- orthorhombic chromium molybdate: r2SCAN+U largest atom-resolved magnetic moment 2.36 μB, μ0M 0.00 T, magnetic energy difference ΔE = E_other − EFM (lowest-energy other order) -9 meV per magnetic atom
- La₄SiO₂ in Cmcm: r²SCAN (remark: the magnetic order is undecided) largest atom-resolved magnetic moment 0.09 μB, μ0M 0.06 T, magnitude of the spin polarisation P at the Fermi energy 15 %
- MgNi₂F₆ in P3̄1m: r2SCAN+U (remark: the magnetic order is undecided) largest atom-resolved magnetic moment 1.75 μB, μ0M 0.00 T, magnetic energy difference ΔE = E_other − EFM (lowest-energy other order) 0.0 meV per magnetic atom
- HfTiP in Pnma: r²SCAN (remark: the magnetic order is undecided) largest atom-resolved magnetic moment 0.13 μB, μ0M 0.05 T, magnitude of the spin polarisation P at the Fermi energy 36 %, magnetic energy difference ΔE = E_other − EFM (lowest-energy other order) 0.0 meV per magnetic atom